GeSi6 [No. 5] | HSEsol | E_f: 0.04 eV per atom